Simulation summary

Compound; Space group; System; Functional; Remark; Maximum zone-center phonon frequency (no LO-TO splitting) [1/cm]
ordered Sr0.5Ca0.5Br; R-3m, rhombohedral; +1.5% uniaxial strain along [1-100]; PET-OMat-S (machine-learned potential); without LO-TO splitting; 151
HfNiCuSi2; I-4m2; -; r²SCAN; without LO-TO splitting; 528
CdIr2Sn2; P-3m1, trigonal; -; HISS; without LO-TO splitting; 204
BeHg2Zn2Se5; I-4m2; -2.4% uniaxial strain along [100]; PET-OMAD-S+D3(BJ) (machine-learned potential); without LO-TO splitting; 496